Calculated properties

formula, space group, theory, remark, average electron speed at the Fermi level [10⁵ m/s]
calcium tin antimonide (CaSn₂Sb), P4/mmm, PBEsol+D3(BJ), doubtful, 6.879
IrGe2, Fm-3m, LDA, doubtful, 7.457
L12 Pd₃Pt, -, PBEsol, doubtful, 2.616
CaZn2In, P4/mmm, LDA, doubtful, 7.776